Simulation summary

Formula	Symmetry	Method	Absorption of a small sphere in water (400 to 700 nm) [μm²/μm³]	Absorption of a small sphere in water (700 to 1350 nm) [μm²/μm³]
Zr3Cu4	I4/mmm, tetragonal	r²SCAN	13	4.6
CaIrGe2	Cmcm, orthorhombic	r²SCAN	18	8.0
Au2In2Sn	Cmcm, orthorhombic	r²SCAN	11	3.6
Y3MgPd3	Cmcm, orthorhombic	r²SCAN	30	5.1
SrSc2Ga4	Immm, orthorhombic	r²SCAN	17	6.6
Pt4Cu3	R3, rhombohedral	r²SCAN	14	2.6
SrLaMg4	F-43m, cubic	r²SCAN	29	3.9
Zr6PdIn	I4/mmm, tetragonal	r²SCAN	17	4.2
SrIrPdSn2	P4/nmm	r²SCAN	29	5.5
Ba3Ga2As4	C2/m, monoclinic	r2SCAN+rVV10	8.4	1.5
Sc2OsZn	P4/mmm, tetragonal	r²SCAN	13	7.9
Ti3B4	Immm	r²SCAN	12	6.3
Y6SbP2Te3	C2/m, monoclinic	r2SCAN+rVV10	11	13
CaRu2Si2	Fddd	r²SCAN	15	6.8
Cu3Zn2Al8	Cmmm, orthorhombic	r²SCAN	7.3	4.4
Ba2Pd4AgBi3	P-4m2	r2SCAN+rVV10	24	9.1
ZrTiPt6	P4/mmm	r²SCAN	6.6	2.1
Zr3CNS	P-3m1, trigonal	r²SCAN	28	4.3
Ba2PdZn3Ga4	P-4m2	r²SCAN	20	5.1
Y2Mg15Zn2	R-3m, rhombohedral	r²SCAN	9.6	3.0
MgScSe2	P-3m1, trigonal	r²SCAN	5.8	28
TiNb5	Cmmm	r²SCAN	14	3.7
NdCo4B	P6/mmm, hexagonal	r²SCAN	14	4.3
TaPd5As	P4/mmm	r²SCAN	11	3.4